non-polar orthorhombic (Pbcn) HfO2 with N on 3.12% of the anion sites and compensating vacancies on 1.56% of the O sites, clamped to the polar phase's (001) plane at -2% biaxial strain, in its own lowest orientation, Hf32O61N2 cell by HSE06 on r2SCAN+rVV10 geometries (remark: not checked against measurements) -> E$_{HOMO}$ − E$_{HOMO}$(polar Pca2_1 film), anion-aligned 0.12 eV, conduction band minimum relative to that of the polar Pca21 film (aligned at the anions) -0.20 eV
polar orthorhombic (Pca21) Hf$_{0.5}$Zr$_{0.5}$O$_2$ with Ti on 12.5% of the cation sites, ε$_{xx}$ = ε$_{yy}$ = -2% referred to the polar phase's (001) plane, this phase's own lowest-energy orientation, one SQS realization, Hf$_{14}$Zr$_{14}$Ti$_4$O$_{64}$ by HSE06 on r2SCAN+rVV10 geometries (remark: not checked against measurements) -> E$_{HOMO}$ − E$_{HOMO}$(polar Pca2_1 film), anion-aligned -0.05 eV, conduction band minimum relative to that of the polar Pca21 film (aligned at the anions) -0.08 eV
Nd-doped Pbcn HfO$_2$ (6.25 cat.% Nd) with compensating O vacancies on 1.56% of O sites, ε$_{xx}$ = ε$_{yy}$ = -2% referred to the polar phase's (001) plane, this phase's own lowest-energy orientation, one SQS realization, Hf$_{30}$Nd$_2$O$_{63}$ by HSE06 on r2SCAN+rVV10 geometries (remark: not checked against measurements; 4f levels left out) -> E$_{HOMO}$ − E$_{HOMO}$(polar Pca2_1 film), anion-aligned -0.28 eV, conduction band minimum relative to that of the polar Pca21 film (aligned at the anions) -0.38 eV
Er-doped antipolar orthorhombic Pbca ZrO$_2$ with 6.25% Er on the cation sites and 1.56% charge-compensating O vacancies on the O sites, ε$_{xx}$ = ε$_{yy}$ = 0% referred to the polar phase's (111) plane, this phase's own lowest-energy orientation, one SQS realization, Zr$_{30}$Er$_2$O$_{63}$ by HSE06 on r2SCAN+rVV10 geometries (remark: not checked against measurements; 4f levels left out) -> E$_{HOMO}$ − E$_{HOMO}$(polar Pca2_1 film), anion-aligned -0.11 eV, conduction band minimum relative to that of the polar Pca21 film (aligned at the anions) 0.00 eV
polar o-Hf$_{0.5}$Zr$_{0.5}$O$_2$ with 6.25% of the cations replaced by Ca and 3.12% of the O sites left vacant as compensation, ε$_{xx}$ = ε$_{yy}$ = -2% referred to the polar phase's (001) plane, this phase's own lowest-energy orientation, one SQS realization, Hf$_{15}$Zr$_{15}$Ca$_2$O$_{62}$ by HSE06 on r2SCAN+rVV10 geometries (remark: not checked against measurements) -> E$_{HOMO}$ − E$_{HOMO}$(polar Pca2_1 film), anion-aligned -0.04 eV, conduction band minimum relative to that of the polar Pca21 film (aligned at the anions) -0.07 eV
orthorhombic antipolar HfO$_2$ (space group No. 61, Pbca) containing tin on 6.25% of its cation sites, ε$_{xx}$ = ε$_{yy}$ = +2% referred to the polar phase's (001) plane, this phase's own lowest-energy orientation, one SQS realization, Hf$_{30}$Sn$_2$O$_{64}$ by HSE06 on r2SCAN+rVV10 geometries (remark: not checked against measurements) -> E$_{HOMO}$ − E$_{HOMO}$(polar Pca2_1 film), anion-aligned -0.10 eV, conduction band minimum relative to that of the polar Pca21 film (aligned at the anions) -0.15 eV
Lu-doped antipolar orthorhombic Pbca HfO$_2$ with 6.25% Lu on the cation sites and 1.56% charge-compensating O vacancies on the O sites, ε$_{xx}$ = ε$_{yy}$ = -2% referred to the polar phase's (111) plane, this phase's own lowest-energy orientation, one SQS realization, Hf$_{30}$Lu$_2$O$_{63}$ by HSE06 on r2SCAN+rVV10 geometries (remark: not checked against measurements) -> E$_{HOMO}$ − E$_{HOMO}$(polar Pca2_1 film), anion-aligned -0.09 eV, conduction band minimum relative to that of the polar Pca21 film (aligned at the anions) -0.08 eV
O-deficient, N-doped monoclinic ZrO$_2$ (P21/c), 3.12% of anion sites holding N and 1.56% of O sites empty for charge neutrality, epitaxially matched to polar-phase (111) at +2% in-plane biaxial strain, oriented to minimize its own energy, Zr$_{32}$O$_{61}$N$_2$ cell by HSE06 on r2SCAN+rVV10 geometries (remark: not checked against measurements) -> E$_{HOMO}$ − E$_{HOMO}$(polar Pca2_1 film), anion-aligned 0.01 eV, conduction band minimum relative to that of the polar Pca21 film (aligned at the anions) 0.03 eV
polar o-HfO$_2$ with 12.5% of the cations replaced by Y and 3.12% of the O sites left vacant as compensation, ε$_{xx}$ = ε$_{yy}$ = 0% referred to the polar phase's (111) plane, this phase's own lowest-energy orientation, one SQS realization, Hf$_{28}$Y$_4$O$_{62}$ by HSE06 on r2SCAN+rVV10 geometries (remark: not checked against measurements) -> E$_{HOMO}$ − E$_{HOMO}$(polar Pca2_1 film), anion-aligned 0.00 eV, conduction band minimum relative to that of the polar Pca21 film (aligned at the anions) 0.00 eV
Ga-doped antipolar orthorhombic Pbca ZrO$_2$ with 6.25% Ga on the cation sites and 1.56% charge-compensating O vacancies on the O sites, ε$_{xx}$ = ε$_{yy}$ = -3% referred to the polar phase's (001) plane, this phase's own lowest-energy orientation, one SQS realization, Zr$_{30}$Ga$_2$O$_{63}$ by HSE06 on r2SCAN+rVV10 geometries (remark: not checked against measurements) -> E$_{HOMO}$ − E$_{HOMO}$(polar Pca2_1 film), anion-aligned -0.09 eV, conduction band minimum relative to that of the polar Pca21 film (aligned at the anions) -0.24 eV
Y-doped antipolar orthorhombic Pbca ZrO$_2$ with 12.5% Y on the cation sites and 3.12% charge-compensating O vacancies on the O sites, ε$_{xx}$ = ε$_{yy}$ = +2% referred to the polar phase's (111) plane, this phase's own lowest-energy orientation, one SQS realization, Zr$_{28}$Y$_4$O$_{62}$ by HSE06 on r2SCAN+rVV10 geometries (remark: not checked against measurements; the polar phase is strongly distorted; a more distorted form of the stress-free polar phase is lower) -> E$_{HOMO}$ − E$_{HOMO}$(polar Pca2_1 film), anion-aligned -0.06 eV, conduction band minimum relative to that of the polar Pca21 film (aligned at the anions) 0.18 eV
antipolar Pbca phase of Hf$_{0.5}$Zr$_{0.5}$O$_2$, ε$_{xx}$ = ε$_{yy}$ = -2% referred to the polar phase's (011) plane, this phase's own lowest-energy orientation, one SQS realization, Hf$_{16}$Zr$_{16}$O$_{64}$ by HSE06 on r2SCAN+rVV10 geometries (remark: not checked against measurements) -> E$_{HOMO}$ − E$_{HOMO}$(polar Pca2_1 film), anion-aligned -0.13 eV, conduction band minimum relative to that of the polar Pca21 film (aligned at the anions) -0.13 eV
La-doped antipolar orthorhombic Pbca HfO$_2$ with 6.25% La on the cation sites and 1.56% charge-compensating O vacancies on the O sites, ε$_{xx}$ = ε$_{yy}$ = +3% referred to the polar phase's (111) plane, this phase's own lowest-energy orientation, one SQS realization, Hf$_{30}$La$_2$O$_{63}$ by HSE06 on r2SCAN+rVV10 geometries (remark: not checked against measurements) -> E$_{HOMO}$ − E$_{HOMO}$(polar Pca2_1 film), anion-aligned -0.01 eV, conduction band minimum relative to that of the polar Pca21 film (aligned at the anions) 0.61 eV
Gd-doped monoclinic ZrO$_2$ (P21/c) with Gd on 12.5% of cation sites and charge-compensating vacancies on 3.12% of O sites, ε$_{xx}$ = ε$_{yy}$ = +2% referred to the polar phase's (001) plane, this phase's own lowest-energy orientation, one SQS realization, Zr$_{28}$Gd$_4$O$_{62}$ by HSE06 on r2SCAN+rVV10 geometries (remark: not checked against measurements; a more distorted form of the stress-free polar phase is lower; 4f levels left out) -> E$_{HOMO}$ − E$_{HOMO}$(polar Pca2_1 film), anion-aligned -0.03 eV, conduction band minimum relative to that of the polar Pca21 film (aligned at the anions) 0.10 eV
antipolar orthorhombic (Pbca) HfO2 with In on 6.25% of the cation sites and compensating vacancies on 1.56% of the O sites, clamped to the polar phase's (001) plane at -2% biaxial strain, in its own lowest orientation, one quasi-random Hf30In2O63 cell by HSE06 on r2SCAN+rVV10 geometries (remark: not checked against measurements) -> E$_{HOMO}$ − E$_{HOMO}$(polar Pca2_1 film), anion-aligned -0.15 eV, conduction band minimum relative to that of the polar Pca21 film (aligned at the anions) 0.02 eV
La-doped antipolar orthorhombic Pbca ZrO$_2$ with 6.25% La on the cation sites and 1.56% charge-compensating O vacancies on the O sites, ε$_{xx}$ = ε$_{yy}$ = -1% referred to the polar phase's (001) plane, this phase's own lowest-energy orientation, one SQS realization, Zr$_{30}$La$_2$O$_{63}$ by HSE06 on r2SCAN+rVV10 geometries (remark: not checked against measurements) -> E$_{HOMO}$ − E$_{HOMO}$(polar Pca2_1 film), anion-aligned -0.05 eV, conduction band minimum relative to that of the polar Pca21 film (aligned at the anions) 0.02 eV